With rev-vdW-DF2//r2SCAN+rVV10, we obtain for the reaction O-H* + ZrCp(NMe2)3 → O-Zr(C5H5)(NMe2)2* + HNMe2 (ZrCp(NMe2)3 = (cyclopentadienyl)tris(dimethylamido)zirconium) at a full inhibitor layer of butanethiol (bound by BuSH + OH* → C4H9S* + H2O; 3.3 per nm²) on non-crystalline HfO2 with 6.7 surface OH groups per square nanometer (slab cell with a surface area of 1.19 nm²) (remark: not checked against measurements; a surface atom is drawn up, over an unknown barrier; from a constrained structure, not a true saddle; one patch of a glass that a learned potential made) an E_TS relative to the separated reactants of 0.95 eV and an energy barrier with respect to the adsorbed state of 1.63 eV.

Calculations on the reaction LaCp3 → C15H14La* + H* (by C-H scission, on the surface's metal atoms; LaCp3 = tris(cyclopentadienyl)lanthanum) at a full inhibitor layer of aniline (bound by aniline → C6H6N* + ½ H2; 4.5 per nm²), less one molecule per cell, on clean TiN(100) (slab cell with a surface area of 1.78 nm²) with optB88-vdW//r2SCAN+rVV10 (remark: not checked against measurements) yield an E_TS relative to the separated reactants of -0.12 eV, an energy barrier with respect to the adsorbed state of 1.09 eV and a transition-state energy difference between the inhibited and uninhibited surfaces (inhibited − uninhibited, each at its best site) of -0.03 eV.

With optB88-vdW//r2SCAN+rVV10, we obtain for the reaction O-[C4H12NSi]* + Mo(NMe2)4 → O-Mo(NMe2)3* + [C4H12NSi]NMe2 (Mo(NMe2)4 = tetrakis(dimethylamido)molybdenum) at a full inhibitor layer of bis(dimethylamino)dimethylsilane (bound by SiMe2(NMe2)2 + H* → SiC4H12N* + C2H7N; 2.1 per nm²), less one molecule per cell, on amorphous SiO2 with 4.1 OH per nm² (1.45 nm² cell) (remark: not checked against measurements; an unconfirmed saddle; one patch of a glass that a learned potential made; the reference layer relaxed to a lower form; the slab has a lower form) an E_TS relative to the separated reactants of 1.05 eV and an energy barrier with respect to the adsorbed state of 2.06 eV.

With rev-vdW-DF2//r2SCAN+rVV10, we obtain for the reaction [C4H9S]* + HfCl4 → Cl* + [C4H9S]HfCl3 at a full inhibitor layer of butanethiol (bound by BuSH → C4H9S* + ½ H2; 5.9 per nm²) on clean copper (100) surface (slab cell with a surface area of 1.01 nm²) (remark: not checked against measurements; a higher saddle may lie on the way; from a constrained structure, not a true saddle; the true top may be higher) an E_TS relative to the separated reactants of 2.11 eV and an energy barrier with respect to the adsorbed state of 2.40 eV.

With rev-vdW-DF2//r2SCAN+rVV10, we obtain for the reaction [C4H9S]* + Hf(MeCp)2Me2 → Me* + [C4H9S]Hf(MeCp)2Me (Hf(MeCp)2Me2 = dimethylbis(methylcyclopentadienyl)hafnium) at a full inhibitor layer of butanethiol (bound by BuSH → C4H9S* + ½ H2; 5.7 per nm²) on bare Ru(0001) (1.57 nm² cell) (remark: not checked against measurements; a structure isn't fully relaxed; an inhibitor lifts off the surface, over an unknown barrier; from a constrained structure, not a true saddle) an E_TS relative to the separated reactants of 3.34 eV and an energy barrier with respect to the adsorbed state of 3.86 eV.

With rev-vdW-DF2//r2SCAN+rVV10, we obtain for the reaction WF6 → WF5* + F* at a full inhibitor layer of bis(dimethylamino)dimethylsilane (bound by SiMe2(NMe2)2 → SiC4H12N* + C2H6N*; 1.3 per nm²) on bare W(110) (1.48 nm² cell) (remark: not checked against measurements; the inhibitors move aside, over an unknown barrier; the top may be a constrained point on the way into the layer) an E_TS relative to the separated reactants of 0.54 eV and a transition-state energy difference between the inhibited and uninhibited surfaces (inhibited − uninhibited, each at its best site) of 2.12 eV.